Calculated properties

At the ωB97M-V//r²SCAN+rVV10 level, bis(ethylcyclopentadienyl)ruthenium adsorbed on hydroxylated (-111) surface of monoclinic HfO2 with terminal and bridging OH coverages of 2.3 and 2.3 nm⁻², respectively (A = 1.31 nm² per cell) (remark: not checked against measurements) shows a molecular adsorption energy (negative if bound) of -1.20 eV.
According to transition-state theory on r²SCAN+rVV10, the reaction MoO2(acac)2 → C10H13MoO6* + H* (by C-H scission; MoO2(acac)2 = bis(acetylacetonato)dioxomolybdenum) at a full inhibitor layer of aniline (bound by aniline → C6H6N* + ½ H2; 2.7 per nm²), less one molecule per cell, on clean W(110) surface (1.48 nm² slab cell, gas phase at 10 Pa) (remark: not checked against measurements; assumes that the H is carried off; with estimated vibrations) has a log10 of the net rate per site in s⁻¹, ignoring competing reactions (150 °C) of 3.4, a log10 of the net rate per site in s⁻¹, ignoring competing reactions (250 °C) of 4.1 and a log10 of the net rate per site in s⁻¹, ignoring competing reactions (350 °C) of 4.1.
At the r²SCAN+rVV10 level, the reaction Al(iBu)3 → Al(iBu)2* + iBu* (Al(iBu)3 = triisobutylaluminium) on clean Cu(111) surface (A = 1.48 nm² per cell) shows a Bader charge of the reacting Al atom at the transition state of 2.08 e and a Bader charge of the reacting C atom at the transition state of -0.26 e.
According to transition-state theory on HSE06-D3(BJ)//r²SCAN+rVV10, the reaction O-H* + SiH2I2 → O-SiHI2* + H2 at a full inhibitor layer of (dimethylamino)trimethylsilane (bound by SiMe3(NMe2) + H* → SiC3H9* + C2H7N; 2.8 per nm²) on amorphous SiO2 surface with an OH density of 4.1 nm⁻² (1.45 nm² slab cell, gas phase at 10 Pa) (remark: not checked against measurements; one patch of a glass that a learned potential made; the slab has a lower form; with estimated vibrations) has a log10 of the rate constant of the reaction from the adsorbed state in s⁻¹ (400 °C) of -4.6.
At the transition-state theory on rev-vdW-DF2//r²SCAN+rVV10 level, ethanol adsorbed on wurtzite CoO(0001) with 5.7 bridging OH per nm² (a model of native cobalt oxide) (1.40 nm² slab cell, gas phase at 10 Pa) (remark: not checked against measurements; includes a rearrangement of the surface; this method nearly closes the oxide's gap) shows a log10 of the equilibrium fractional coverage by the intact molecule, ignoring reactions (250 °C) of -2.3.
At the transition-state theory on rev-vdW-DF2//r²SCAN+rVV10 level, the reaction [C2H3O2]* + Ru(acac)2(CO)2 → [C2H3O2]Ru(acac)2(CO)* + CO (Ru(acac)2(CO)2 = bis(acetylacetonato)dicarbonylruthenium) at a full inhibitor layer of acetic acid (bound by AcOH → C2H3O2* + ½ H2; 7.6 per nm²) on bare Ru(0001) (1.57 nm² cell, gas at 10 Pa) (remark: not checked against measurements; a higher saddle may lie on the way; from a constrained structure, not a true saddle; with estimated vibrations) shows a Arrhenius activation energy of the reaction from the adsorbed state (250 °C) of 2.71 eV, a log10 of the rate constant of the reaction from the adsorbed state in s⁻¹ (250 °C) of -14.7, a log10 of the reverse rate constant in s⁻¹ (250 °C) of 1.4 and a log10 of the reaction probability per collision (250 °C) of -30.3.
According to rev-vdW-DF2//r²SCAN+rVV10, the reaction O-H* + Ru(dmbd)(CO)3 → O-Ru(CO)3(dmbd·H)* (Ru(dmbd)(CO)3 = tricarbonyl(2,3-dimethylbutadiene)ruthenium) on TiN(111) with a full monolayer of O at the next-layer N lattice sites and 1/3 ML H bonded to O (A = 0.93 nm² per cell) (remark: not checked against measurements) has a reaction energy (from the separated reactants to the adsorbed products) of -0.01 eV.
At the ωB97M-V//r²SCAN+rVV10 level, tetrakis(dimethylamido)hafnium adsorbed on a full inhibitor layer of pinacolborane (bound by HBpin + H* → BC6H12O2* + H2; 1.7 per nm²), less one molecule per cell, on amorphous Si3N4 with 4.3 NH2 and 4.3 NH per nm² (1.16 nm² cell) (remark: not checked against measurements; crowded by its periodic images; one patch of a glass that a learned potential made; the slab has a lower form) shows a molecular adsorption energy (negative if bound) of -1.55 eV.